Simulation summary

wurtzite GaN (space group P63mc), vacancy of Ga next to interstitial F, charge -1, spin 1/2, about C1 symmetry; PBEsol on HSE06 geometries; total spin-up minus spin-down population of the F atoms: 0.03 electrons; total spin-up minus spin-down population of the Ga atoms: 0.01 electrons; total spin-up minus spin-down population of the N atoms: 0.96 electrons